Computed values

Formula & Space group & Method & Remark & Formation enthalpy [eV per atom] \\
\hline
ordered NiSi$_{1.5}$Ge$_{0.5}$ & Pn-3m & r2SCAN meta-GGA & - & -0.26 \\
Ni3 Se2 Tl2 & R-3m & r²SCAN+rVV10 & - & -0.24 \\
C2 Cu1 K1 & P4/mmm & r²SCAN+D3(BJ) & - & 0.24 \\
Ge2 Si1 Zr1 & Pmm2 & SCAN & doubtful: it includes the strain energy of another functional's geometry & 0.34 \\